crystal & space group & system & method & frequency below which heat is carried in 100 nm grains (50%) [cm-1] & frequency below which heat is carried in 100 nm grains (90%) [cm-1] \\
\hline
Al5P3S3 & Pmm2, no. 25 & at a temperature of 600 K & r2SCAN meta-GGA & 104 & 226 \\
BaGa2O4 & P63 & at 300 K & r2SCAN meta-GGA & 36 & 210 \\
Ca3MoO6 & P2_1/c, no. 14 & at a temperature of 300 K & r2SCAN meta-GGA & 81 & 317 \\
La2Ti2O7 & C2/m & at 300 K & r2SCAN meta-GGA & 69 & 279 \\
TaMnCoAl & F-43m, no. 216 & at a temperature of 300 K & r2SCAN meta-GGA & 113 & 265 \\
pyrochlore indium disilicate & - & at a temperature of 300 K & r2SCAN meta-GGA & 140 & 553 \\
beta-zirconium nitride iodide & - & at a temperature of 300 K & r2SCAN+rVV10 & 83 & 164 \\
Cs3Tb2Br9 & R-3c, no. 167 & at a temperature of 300 K & r2SCAN+rVV10 & 24 & 149 \\
Sr3Co(CN)3 & P63/m & at 300 K & r2SCAN meta-GGA & 60 & 126 \\
SrPdO3 & Cmcm & at 300 K & r2SCAN meta-GGA & 140 & 344 \\
zinc phosphorus trisulfide & R-3, no. 148 & at a temperature of 300 K & r2SCAN+rVV10 & 41 & 150 \\
cesium vanadium trichloride & P6_3/mmc, no. 194 & at a temperature of 300 K & r2SCAN+U+rVV10 & 94 & 249 \\
Ca3Bi2 & P-3m1 & at 300 K & r2SCAN+rVV10 & 37 & 119 \\
CaMn3O(PO4)3 & P21/m & at 300 K & r2SCAN+U & 103 & 388 \\
SrZrTeO6 & P312, no. 149 & at a temperature of 600 K & r2SCAN meta-GGA & 71 & 261 \\
Cs2SrCd2Te4 & C2/m, no. 12 & at a temperature of 300 K & r2SCAN+rVV10 & 32 & 61 \\
MgNiSi2O6 & C2/c, no. 15 & at a temperature of 300 K & r2SCAN+U & 126 & 326 \\
SrV2O(PO4)2 & Pnma, no. 62 & at a temperature of 300 K & r2SCAN+U & 81 & 343 \\
ordered CuGa0.5Al0.5Te2 & I-42m, no. 121 & at a temperature of 300 K & r2SCAN+rVV10 & 52 & 104 \\
Ba3MgRu2O9 & P63/mmc & at 300 K & r2SCAN meta-GGA & 65 & 245 \\
La3Gd5O12 & I2_12_12_1, no. 24 & at a temperature of 300 K & r2SCAN meta-GGA & 57 & 129 \\
La2OSe2 & Pnma, no. 62 & at a temperature of 600 K & r2SCAN+rVV10 & 48 & 146 \\
Y3Ga3Cr2O12 & Ia-3d, no. 230 & at a temperature of 600 K & r2SCAN+U & 68 & 193 \\
wurtzite MnO & P63mc & at 300 K & r2SCAN+U & 95 & 168 \\
D022 titanium trialuminide & - & at a temperature of 300 K & r2SCAN meta-GGA & 222 & 301 \\
CoTaTe2 & P3m1, no. 156 & at a temperature of 600 K & r2SCAN+rVV10 & 62 & 98 \\
GeAsTe3 & P2_1/m, no. 11 & at a temperature of 300 K & r2SCAN+rVV10 & 34 & 129 \\
iron(II) sulfide & Cmme, no. 67 & at a temperature of 300 K & r2SCAN+rVV10 & 70 & 166 \\
TaSe3 & P21/m & at 300 K & r2SCAN+rVV10 & 57 & 153 \\
orthorhombic dicalcium silicide & - & at a temperature of 600 K & r2SCAN meta-GGA & 72 & 197 \\
Nd3FeGaS7 & P6_3, no. 173 & at a temperature of 300 K & r2SCAN meta-GGA & 40 & 138 \\
Ba2MnTaO6 & I4/mmm, no. 139 & at a temperature of 300 K & r2SCAN+U & 105 & 317 \\